Within r²SCAN on HSE06 geometries, Sc on Zr's site in monoclinic ZrO2 (P21/c) (charge +1, spin 1, about C1 symmetry, nucleus: O with 3 Zr at 2.06 to 2.14 Å, 2.73 Å from the atom with the most spin) (remark: a lower, rearranged state exists; in a test radical the isotropic part was over 25% off the all-electron value) is found to have a ¹⁷O Fermi contact term of -3.73 MHz and a ¹⁷O anisotropic HFCC A_aniso (A∥ = A_iso + 2A_aniso) of -4.54 MHz.
Within PBEsol on HSE06 geometries, the Ti-S pair (Ti_{Hf}–S_{O}) in monoclinic HfO2 (charge -1, spin 1/2, on the O site with 3 Hf at a mean 2.08 Å, about C1 symmetry, nucleus: O with 3 Hf at 2.04 to 2.12 Å, 2.97 Å from the atom with the most spin) is found to have a ¹⁷O Fermi contact term of -8.95 MHz, a ¹⁷O anisotropic HFCC A_aniso (A∥ = A_iso + 2A_aniso) of -1.60 MHz, a ¹⁷O NQCC of 2.29 MHz and a net spin within the atom's Voronoi cell of 0.015 electrons.
Within HSE06, the O-La pair (O_{i}–La_{Al}) in alpha-Al2O3 (R-3c, No. 167) (charge -1, spin 1/2, about C1 symmetry, nucleus: O with 4 Al at 1.82 to 2.02 Å, 3.9 Å from the atom with the most spin) (remark: this charge is never the stable one) is found to have a ¹⁷O Fermi contact term of -15.6 MHz, a ¹⁷O anisotropic HFCC A_aniso (A∥ = A_iso + 2A_aniso) of -4.22 MHz, a ¹⁷O NQCC of 2.17 MHz, a η_EFG of 0.71, a net spin within the atom's Voronoi cell of 0.022 electrons and a site-projected net spin of s character (PAW sphere) of 0.002 electrons.